[r²SCAN] (110) intermetallic Er2Ni2In surface (Cmmm), Er-terminated, with Ni beneath: surface energy = 1.5 J/m2
[r²SCAN] (011) intermetallic ZrWMo surface (Imma), terminated by half a layer of W, with Zr beneath: surface energy = 3.1 J/m2
[r²SCAN] barium copper oxide Ba2Cu2O5 (Pna21), (100) face, terminated by O (out of BaO), with Cu, Ba (out of BaO) and O beneath: surface energy = 1.1 J/m2
[r2SCAN+rVV10] barium cadmium arsenide Ba3Cd2As4 (C2/m), (010) face, Ba3Cd2As4-terminated, with Ba3Cd2As4 beneath: surface energy = 0.9 J/m2
[r2SCAN+U] calcium vanadium oxide Ca2VO4 (Pbam), (201) face, Ca-terminated, with O beneath: surface energy = 0.7 J/m2
[r²SCAN] gallium iridium oxide GaIrO4 (I41md), (110) face, terminated by 2 O, with GaIr beneath: surface energy = 1.6 J/m2
[r²SCAN] sodium titanium selenide NaTi5Se8 (C2/m), (20-1) face, terminated by half a layer of Na, with Se beneath: surface energy = 0.2 J/m2
[r²SCAN] SrAl12O19 (P63/mmc), (10-12) surface, ending in half a plane of Al over AlO: surface energy = 2.4 J/m2
[r2SCAN+U] SrMnF6 (R-3m), (11-20) surface, ending in 2 F over SrMnF2: surface energy = 0.3 J/m2
[r²SCAN] Ba2MgTeO6 (Fm-3m), (111) surface, ending in half a plane of Mg over BaO3: surface energy = 1.2 J/m2
[r²SCAN] (100) Ca2Al2SiO7 surface (P21), terminated by half a layer of Ca, with Ca beneath: surface energy = 1.2 J/m2
[r²SCAN] hafnium zirconium nitride Hf4ZrN5 (I4/m), (110) face, terminated by half a layer of ZrN, with HfN beneath: surface energy = 2.3 J/m2